When a neutral manganese antisite on the magnesium site (Mn<sub>Mg</sub>) in a sheet of MnMg<sub>2</sub>Cl<sub>6</sub> (27-atom supercell) is calculated with DFT (r2SCAN), the electron affinity is 3.77 eV.
When a sheet of ZnPSeS2 (C2/m) (1 layer) is calculated with HSE06+D3, the electron affinity is 3.41 eV.
When a nanosheet of Pt<sub>2</sub>S<sub>3</sub>Se (Cm) (number of layers: 2) is calculated with rVV10 (remark: doubtful), the electron affinity is 5.34 eV.
We ran r²SCAN+D3(BJ) on a nanosheet of WSSe (Pnnm) (layer number N = 1) and found that its electron affinity is 3.72 eV.
We ran DFT (PBEsol) on the (001) face of TlCl (Fm-3m) (slab thickness = 9.5 Å) and found that its electron affinity is 2.88 eV.
We ran vdW-DF on a sheet of Sc2Se3 (R-3m) (3 layers) and found that its electron affinity is 4.84 eV.
We ran DFT (PBEsol) on the (100) face of Bi<sub>2</sub>KRbO<sub>4</sub> (C2) (slab thickness = 6.5 Å) and found that its electron affinity is 2.44 eV.
When the (10-11) face of MnNaCl<sub>3</sub> (R-3) (slab thickness = 10.8 Å) is calculated with hybrid DFT (HSE06), the electron affinity is 2.08 eV.